First-principles data

| compound | space group | system | functional | result |
|---|---|---|---|---|
| TiSi$_{2}$ | C2/c | substitutional Nb on the Ti site, substitution level 1/10 | r²SCAN | lattice constant a 3.527 Å; lattice constant b 13.54 Å; lattice constant c 3.574 Å; mean distance from the doped site to its 10 nearest neighbours 2.690 Å; change in volume per atom 0.498 % |
| InTe | Fm-3m | Sb substituting for In, 12.5% Sb | r²SCAN | lattice constant a 6.260 Å; mean distance from the doped site to its 6 nearest neighbours 3.115 Å |
| Pt$_{9}$Sc$_{2}$Y | P4/mmm | substitutional Mn on the Sc site, substitution level 1/4 | r²SCAN | lattice constant a 4.014 Å; lattice constant c 12.00 Å; mean distance from the doped site to its 12 nearest neighbours 2.799 Å; change in volume per atom -0.684 % |
| SnGaAuZr | Pmmm | - | r²SCAN | lattice constant a 4.057 Å; lattice constant b 4.242 Å; lattice constant c 4.483 Å |
| RhIn2S4 | Imma | Cl substituting for S (next to 3 In and 1 Rh), 1 in 16 | r²SCAN | lattice constant a 7.421 Å; lattice constant b 7.746 Å; lattice constant c 10.45 Å; mean distance from the doped site to its 4 nearest neighbours 2.897 Å; change in volume per atom 0.789 % |
| Ga$_{2}$Ni$_{3}$IrMn$_{2}$ | P-4m2 | substitutional Au on the Ni site (site 2 of 3), substitution level 1/12 | GGA-PBEsol | lattice constant a 3.835 Å; lattice constant c 6.757 Å; mean distance from the doped site to its 12 nearest neighbours 2.654 Å; change in volume per atom 2.184 % |
| MgLa2 | P4/mmm | - | r²SCAN | lattice constant a 3.918 Å; lattice constant c 13.13 Å; density 4.977 g/cm³; mean distance to the nearest neighbour 3.480 Å; shortest distance between two atoms 3.424 Å |
| La2ScInO6 | P21/c | Pb substituting for In, 1 in 4 | r²SCAN | lattice constant a 8.262 Å; lattice constant b 5.722 Å; lattice constant c 5.912 Å; mean distance from the doped site to its 6 nearest neighbours 2.286 Å; change in volume per atom 1.982 % |